Simulation summary

* a-InGaZnO4 (cooling rate 3 K/ps), Zn atom (bonded to 4 O and 1 H; to 5 O without the defect; 1.76 Å from the defect) at an O vacancy holding one H (charge -1; as H on metal; the missing O was bonded to 1 In, 1 Ga and 1 Zn; nearest metals In at 1.7 Å, Ga at 1.8 Å, Zn at 2.1 Å, Zn at 2.8 Å and Ga at 3.1 Å): LAK on r²SCAN geometries (remark: such values missed their lab check; a learned potential made the glass; metals trap two of the electrons, and in HSE06 such forms are almost never as stable as charge +1) ⁶⁷Zn quadrupolar coupling constant C_Q 23.5 MHz